First-principles data

Calculations on intermetallic TiNbNi₄Al₂ (space group R3̄m) with PET-OMat-S (machine-learned potential) yield a lowest optical phonon at the zone centre (negative if imaginary) of 81.83 cm⁻¹.
With PBEsol, we obtain for AlGaB₂N₄ (space group Amm2) (+2% uniaxial deformation along [100]) a lowest optical phonon at the zone centre (negative if imaginary) of 198.6 cm⁻¹, a mean electronic relative permittivity of 5.171 and a long-wavelength refractive index (mean over directions) of 2.274.
Calculations on intermetallic Mg₂AuAg (space group Fm3̄m) with PET-OMAD-S (machine-learned potential) yield a lowest optical phonon at the zone centre (negative if imaginary) of 76.20 cm⁻¹.
Calculations on SiC3 (space group P-4m2) with LDA yield a lowest optical phonon at the zone centre (negative if imaginary) of 476.7 cm⁻¹, a mean electronic relative permittivity of 7.084 and a long-wavelength refractive index (mean over directions) of 2.662.
Calculations on rutile SnO2 (space group P42/mnm) with PBE yield a lowest optical phonon at the zone centre (negative if imaginary) of 110.0 cm⁻¹.
Calculations on Hf2TiNbN4 (space group R3m) with PET-OMAD-S (machine-learned potential) yield a lowest optical phonon at the zone centre (negative if imaginary) of 103.8 cm⁻¹.
With MACE-MPA-0 (machine-learned potential), we obtain for LuScO3 (space group I4/mcm) (on the lattice of BiScO3) a lowest optical phonon at the zone centre (negative if imaginary) of -259.3 cm⁻¹.
Calculations on the zirconium nitride ZrN (space group P6₃/mmc) with PBEsol yield a lowest optical phonon at the zone centre (negative if imaginary) of 177.5 cm⁻¹.
With r2SCAN, we obtain for zinc-blende CuCl (space group F4̄3m) (+4.5% uniaxial deformation along [110]) a lowest optical phonon at the zone centre (negative if imaginary) of 146.1 cm⁻¹.
With r2SCAN, we obtain for the iron nickel silicide FeNiSi₄ (space group P4/mmm) a lowest optical phonon at the zone centre (negative if imaginary) of 186.9 cm⁻¹.
With PET-MAD-S 1.6 (machine-learned potential), we obtain for fluorite-type Ga₂Au a lowest optical phonon at the zone centre (negative if imaginary) of 134.4 cm⁻¹.
With MACE-MPA-0 (machine-learned potential), we obtain for the scandium tantalum oxide ScTaO₄ (space group Cmc2₁) a lowest optical phonon at the zone centre (negative if imaginary) of 61.24 cm⁻¹.